Simulation summary

PBE+D3(BJ) gives the Ba2S3(110) surface (space group I41md, tetragonal) (8.6 Å thick) (remark: doubtful: it includes the strain energy of another functional's geometry) a γ_surf of 0.5 J/m².
PBEsol predicts that the (110) surface of SiTe2 (space group I-42d) (20.0 Å film) has a mean nearest-neighbour distance of 2.489 Å, a film thickness measured between the outermost atomic centers of 19.00 Å and a shortest interatomic distance of 2.319 Å.
LDA gives a two-dimensional crystal of CuClBr (space group Cm, monoclinic) (2L) an electronic density of states near the Fermi level (within about 0.2 eV) of 0.737 states/eV per atom.
r²SCAN+SOC predicts that a vanadium-on-Mo substitution in MoRu3 (space group P63/mmc, hexagonal) (25% V doping) has an electronic density of states near the Fermi level (within about 0.4 eV) of 0.995 states/eV per atom.